Calculated properties

Formula; System; Method; Remark; E_vac − E_CBM [eV]
WMoO6; two-dimensional (2D) nanosheet; HSE06 hybrid DFT; doubtful; 7.99
ScSbSeTe2; two-dimensional (2D) nanosheet, +1% uniaxial strain along a shortest lattice vector; RPBE; doubtful; 4.74
In4TeSeS2; two-dimensional (2D) nanosheet, +2% uniaxial strain in its plane, at right angles to a shortest lattice vector, other dimensions held; DFT (PBE); doubtful; 4.69
Sn2S3Se; two-dimensional (2D) nanosheet, +1% biaxial strain in its plane; DFT (PBEsol); doubtful; 5.24
PtSSe; sheet; WC; doubtful; 4.79
Bi5SbSeTe8; two-dimensional (2D) nanosheet, +1.5% uniaxial strain along a shortest lattice vector; DFT-LDA; -; 4.82
PtZrTiS6; sheet; DFT (PBE); -; 5.25
Hf4TiSe10; two-dimensional (2D) nanosheet, +2% biaxial strain in its plane; LAK; -; 5.31